Formula & Symmetry & Case & Functional & Remark & Result \\
\hline
F-terminated amorphous HfO$_{2}$ (6.7 F nm⁻²) & - & Cl atom (bonded to 2 Hf of the surface) of reacted SiCl4 (split into Cl3Si (on O) and Cl (on Hf)), coverage 0.84 per nm² & HSE06 ΔSCF on r²SCAN+rVV10 geometries & its lab check passed, but had no case like this; one small patch, and a learned potential made the glass; the surface is metastable, as it has a lower form; other products may be lower & Cl 2p3/2 core ionization energy (relative to the vacuum level of the surface with no adsorbate, calibrated using one experimental peak) 203.92 eV \\
thermal ALD of Pt on Pt(111) from Pt(acac)2, then HI, then H2 & - & doses: 10 Pa for 2 s then 100 Pa for 10 s then 100 Pa for 10 s, with 5 s purges, acac: acetylacetonate & a mean-field microkinetic model on r²SCAN+rVV10//rev-vdW-DF2 (worse than guessing on published processes) & this model missed its lab check; the model has no sink for the precursor's carbon, so any that stays limits growth; self-limited growth & net Pt loading per cycle at T = 100 °C 0.17 atoms/nm²; net Pt loading per cycle at T = 200 °C 0.42 atoms/nm²; net Pt loading per cycle at T = 300 °C 1.8 atoms/nm²; net Pt loading per cycle at T = 400 °C 1.5 atoms/nm² \\
CuCl$_{2}$(s) & C2/m & etch reaction CuCl2(s) + dmpe(g) → CuCl2(dmpe)(g) (dmpe = 1,2-bis(dimethylphosphino)ethane) & RPBE//r²SCAN+rVV10 & only r2SCAN+rVV10 has a lab check's verdict & energy change of the overall reaction per etched atom -0.94 eV \\
O-site F dopant in a-InGaZnO$_{4}$ & - & at an O site originally bonded to Ga at 2.02 Å, In at 2.11 Å, In at 2.16 Å, In at 2.29 Å & HSE06 (relaxed in HSE06) & a learned potential made the glass; not checked against measurements; one site in one model & Fermi level, counted upwards from the conduction band minimum, at which the ion takes two electrons and parts into a neutral O vacancy and a distant ion (charge +1) 0.59 eV \\
Si(OEt)4 adsorbed on hydroxylated bixbyite In2O3(111), with 3.4 bridging OH per nm² & - & coverage 0.56 per nm², intact & ωB97M-V//r²SCAN+rVV10 & not checked against measurements & adsorption energy, defined as E(adsorbate/surface) − E(surface) − E(free adsorbate) -2.08 eV \\
molybdenum & Im$\bar{3}$m, #229 & cleavage through a sheet of Fe on Mo sites in the (100) plane, 2.52 Fe per nm² or 1 per 4 primitive cells of the plane, neutral cell, cut between atomic planes 1.58 Å apart & PBEsol on rescaled r²SCAN geometries & not checked against measurements; may be of another magnetic state & change in rigid work of separation per Fe atom relative to the pure crystal -0.95 eV; ideal cleavage strength (rigid separation, estimated at the opening where the r2SCAN stress peaks) 41.0 GPa; peak traction change Δσ$_{max}$/σ$_{max}$,0 relative to the pure crystal (estimated at the r²SCAN peak opening) -2.8 % \\
Si3N4 on Si(001) & - & Si atom (bonded to 3 Si at 2.35 to 2.41 Å; 2.1 Å from the defect's centre; 5.1 Å into the Si from the interface) at a Si vacancy (charge -1; spin moment 1 μB; 3.8 Å into the Si from the interface) in a stack & r²SCAN ΔSCF on HSE06 geometries & atoms' shifts narrowly missed their lab check; one small model of the interface; the mean of any spin-split line; atoms move off their sites; the frozen core made Si's shifts 12% too large in test molecules & Si 2p binding energy shift with respect to the same atom without the defect -1.00 eV \\
aqueous [Sn(HSO4)(SO4)(OH)(H2O)3] & - & octahedral, singlet, ligand bound by 2 sulfuryl O, protonated at sulfuryl O; ligand, in any protonation state: sulfate & B3LYP-D4/C-PCM with 12 explicit outer waters & - & mean r(Sn–O) to the ligand's sulfuryl O 2.098 Å; mean Sn–O(hydroxo) distance 1.998 Å; mean tin–oxygen distance for inner-sphere water ligands 2.100 Å; number of hydrogen bonds donated to outer-sphere water molecules 5; number of hydrogen bonds donated to the solute by outer-shell water molecules 6 \\
sapphire (alumina) & - & Mg$_{Al}$–H$_{i}$, net spin 0 μB at charge 0 and 1 μB at charge -1, in a metastable form at charge 0 & HISS & one charge is never the lowest (negative U); one vibration describes it poorly; from an extrapolated curve; such barriers missed their lab check, and real ones can be far lower & classical electron trapping barrier from configuration-coordinate potential energy curves, defect charge 0 before capture 0.52 eV; electron capture barrier from Marcus theory (initial charge state 0) 0.29 eV \\
silicon carbodiimide nitride & Aea2, #41 & Ta$_{Si}$ & r2SCAN meta-GGA & the spin is unsure & on-site magnetic moment of Ta in the -2 charge state, integrated over the PAW sphere 0.71 Bohr magnetons \\
hexagonal La2O3 & P-3m1 & Hf on La's site next to Hf on La's site, in its lowest form at each charge & r2SCAN meta-GGA & its two charges lie on unlike sites or axes; not checked against measurements & (2+/0) transition level above the valence band 3.84 eV \\
first intermediate in the aqueous cleavage of the Si-O bond of Si(CH3)2(OH)-OSiH3 (a cluster model of a low-k organosilicate) by H2PO4⁻ & - & 3 further explicit waters, etchant at 1 mol/L, associative path; at this point: adduct & ωB97M-V/SMD//B3LYP-D4 & - & Si–O(leaving group) Wiberg bond index 0.52; intrinsic atomic orbital partial charge on the central silicon atom 1.65 e; intrinsic atomic orbital (IAO) charge of the departing oxygen -1.02 e \\
non-crystalline Ga-Zn oxide of metal composition Ga:Zn = 1:2 & - & Zn atom (bonded to 4 O; 3.38 Å from the defect) at an O vacancy holding two H (charge +2; as one H on metal and a hydroxyl; the missing O was bonded to 1 Ga and 3 Zn; nearest metals Ga at 1.7 Å, Zn at 2.3 Å, Zn at 2.8 Å, Zn at 3.0 Å and Zn at 3.4 Å) & LAK on r²SCAN geometries & such values missed their lab check; a learned potential made the glass & ⁶⁷Zn C_Q -14.4 MHz \\
reaction Ir(C2H4)2(Cp)* → Ir(C2H4)2* + (Cp)* on Ir(111) precovered with 5.6 NH per nm² & - & 1.61 nm² cell & r²SCAN+rVV10//rev-vdW-DF2 & the same calculation in rev-vdW-DF2 missed its lab check on clean surfaces' barriers; counts from the reactant's rearranged layer; the search may have missed a lower arrangement of the layer; a lower path, on which other bonds change too, may exist; the saddle is mainly another motion than the bond's breaking & apparent activation energy relative to the gas-phase reactant 0.70 eV \\
bare rutile TiO2(110) & - & ordered monolayer of the alcohol C18H38O (R-OH → RO* + H*, R = octadecyl, H* on a surface anion), 2.61 molecules per nm², 1 per cell & rev-vdW-DF2 & not checked against measurements; sensitive to the slab's thickness & ΔE$_{rxn}$ per molecule (vs uncoated surface + gas, negative if favourable) -2.55 eV; energy change per unit area on reaction of the gas with the uncoated surface (negative if energy is released) -6.7 eV/nm² \\
cubic boron arsenide & - & Ni$_{B}$, net spin 3 μB at charge 0 and 2 μB at charge -1 & DD-r²SCAN & - & (0/−) acceptor level above the valence band 0.66 eV; (0/−) acceptor level below the conduction band 1.22 eV \\
Si on Hf's site near the interface of monoclinic HfO2(001) on amorphous SiO2 & - & 3.9 Å into the monoclinic HfO2 from interface 1, at a site bonded to 7 O & r2SCAN meta-GGA & one site in one model; a metastable level in HSE06; includes a wider rearrangement of the stack; the same calculation in HSE06 missed its lab check & Fermi level above the monoclinic HfO$_{2}$ VBM at which charge states +1 and 0 have equal formation energy 0.78 eV \\
copper & Fm$\bar{3}$m, #225 & Co-S pair (Co on Cu's site and S on Cu's site), 108-site supercell & RPBE on rescaled r²SCAN geometries & the same calculation in r2SCAN missed its lab check on indium's pairs in Cu and Ag & maximum binding energy among the configurations examined (attraction positive) 0.130 eV \\
a-GeS$_{2}$ & - & reaction Ge-S + HCl → Ge-Cl + H-S of one molecule with one Ge-S bond, at one 2.35 Å bond picked for a low transition state, with the attacked Ge bonded to 2 S, and the leaving S to 2 Ge at an angle of 83° to the bond, at the transition state & r²SCAN+rVV10 & a learned potential made the glass; the attacked bond doesn't fully break & partial-Hessian imaginary frequency (remaining host atoms fixed) 105 cm^-1; distance between the attacked Ge and the leaving S 2.46 Å; internuclear distance r between the attacked germanium and the chlorine of the attacking molecule 2.65 Å; distance of the transferred hydrogen atom from the molecule's chlorine atom 1.39 Å; separation between the departing sulfur and the hydrogen being transferred 1.93 Å \\
hydroxylated (101) surface of α-cristobalite SiO$_{2}$, 4.9 OH nm⁻², all single silanols & - & reaction O-SiMe(OMe)2* + O3 → O-Si(OMe)2(OOOMe)* (oxidant's insertion; following O-H* + SiMe(OMe)3 → O-SiMe(OMe)2* + MeOH; the grafted Si is bonded to one O of the surface), 1.63 nm² cell & r²SCAN+rVV10 & other bonds change too & Si-O bond length of the newly formed bond in the product 1.65 Å; C-O bond length of the newly formed bond in the product 1.43 Å \\
Ge replacing Ga at the 180° (21$\bar{3}$0) DW in wurtzite-phase GaN & - & an IDB* with a kink every 2½ cells, whose step moves those kinks, charge +1, one defect per 87 Å² of wall & LDA on r²SCAN+rVV10 geometries & not checked against measurements; uncorrected for its images' field, which can attract the wall & migration barrier for the domain-wall step through the defect, easier direction 1.289 eV; ΔE‡ of the domain-wall step through the defect, harder direction 1.290 eV; E$_{a}$ for domain-wall motion past the defect (overall, easy direction) 1.290 eV; overall activation energy for the domain wall to cross the defect, harder direction 1.354 eV \\
clean Si0.5Ge0.5(001)-2×1, strained to the lattice of Si (−2.0%) & - & reaction Si2H6(g) → Si2H5* + H* (dissociative adsorption; Si2H5 goes to the Ge atom and H to the Si atom) at the two atoms of one dimer (bare Si and bare Ge), 2.36 nm² cell & r²SCAN+rVV10 & this method missed its lab check on barriers; one random arrangement of the alloy & E$_{a}$ (relative to the adsorbed state) 0.27 eV; ΔE‡ measured from the infinitely separated reactants -0.34 eV; E$_{a}$,rev 1.82 eV; overall reaction barrier, maximum energy rise from any state to a subsequent state 0.27 eV \\
sublimation Os2(C5Me5)2H4(s) → Os2(C5Me5)2H4(g) & - & molecular crystal, space group P2/c, 2 formula units per primitive cell & rev-vdW-DF2 & this method missed its lab check on differences between like compounds; probably too high, as the crystal has no thermal expansion or disorder; a very soft mode may overstate the entropy and pressure & ΔS$_{subl}$ (T = 298 K, P = 1 bar) 252 J/(mol K) \\
trimolybdenum silicide & Pm$\bar{3}$n, #223 & vacancy-assisted Zr migration, on Mo's site, paired with a vacancy of Mo & PBEsol on r²SCAN geometries & not checked against measurements & impurity–vacancy binding energy (positive if attractive) 0.59 eV \\
EtOH adsorbed on bare β-Si3N4(10-10) & - & coverage 0.76 per nm², intact & ωB97M-V//r²SCAN+rVV10 & not checked against measurements; a bond of the surface opens & adsorption energy, defined as E(adsorbate/surface) − E(surface) − E(free adsorbate) -2.15 eV \\
tantalum diboride & P6/mmm, #191 & interstitial Li (Li$_{i}$) diffusion & PBEsol on r²SCAN geometries & not checked against measurements & migration barrier within the (001) plane 1.03 eV; migration energy for three-dimensional diffusion 1.83 eV; solution energy at the highest saddle point, relative to bulk Li 7.12 eV; energy cost of the true interstitial over the most stable form, where it replaces a host atom on its site 0.70 eV; migration barrier for purely interstitial diffusion, without occupying a host lattice site 0.39 eV \\
gaseous Mo(CH3)Br3 & - & - & PBE0-D3(BJ)//ωB97X-D3(BJ) & the singlet is spin-contaminated, so the true gap may be twice this & E(singlet) − E(triplet) 37.7 kJ mol⁻¹ \\
Si$_{3}$Ge:B (P-4m2, [B] = 1.9×10²⁰ cm⁻³, 0.521% of Si sites) & - & ordered alloy, periodic array of neutral dopants, site beside 4 Si, at the undoped r2SCAN lattice, site symmetry -42m, no spin-orbit coupling & LAK on r²SCAN geometries & the same calculation in HSE06 missed its lab check; another form is close in energy, and other methods may prefer it & c-axis optical mass m*$_{opt}$ (undoped host, rigid bands, same hole concentration) 0.326 mₑ; m*$_{opt}$ ⊥ c (rigid-band model of the undoped host at the same hole density) 0.330 mₑ \\
InP & F-43m & ordered alloy with Be on 1 of 8 In sites, neutral In7BeP8 cell of symmetry F-43m, in shear on (111) along [11-2], other stresses relaxed & r2SCAN meta-GGA & - & volumetric strain at a shear strain of 39.4% -4.9 % \\
zinc-blende GaAs & F-43m & Ga on As's site next to N on As's site, charge 0, spin 1, about Cs symmetry, nucleus: As with 4 Ga at 2.45 to 2.47 Å, 4.02 Å from the atom with the most spin, mean of 2 alike, the higher in isotropic coupling's size of 2 such & r²SCAN on HSE06 geometries & the ground state is unsure & arsenic-75 quadrupolar coupling constant C$_{Q}$ 20.8 MHz; integrated spin magnetization in the atom's Voronoi volume 0.052 electrons \\
monoclinic zirconia & - & Ga$_{Zr}$–Nb$_{Zr}$, charge -1, spin 1/2, about C1 symmetry, nucleus: O with 3 Zr at 2.15 to 2.27 Å and 1 Nb at 2.19 Å, 2.19 Å from the atom with the most spin & HSE06 hybrid DFT & - & oxygen-17 hyperfine interaction tensor eigenvalue closest to zero 4.85 MHz; ¹⁷O A-tensor eigenvalue of intermediate magnitude 5.79 MHz; ¹⁷O principal hyperfine coupling constant (largest in magnitude) -6.24 MHz; core-polarization contribution to the ¹⁷O isotropic hyperfine coupling constant 1.67 MHz \\
bare Al(111) & - & ordered monolayer of C6H6O (R-OH → RO* + ½ H2, R = phenyl), 4.84 molecules per nm², 2 per cell & BEEF-vdW on rev-vdW-DF2 geometries & not checked against measurements & work function of the bare surface 4.28 eV \\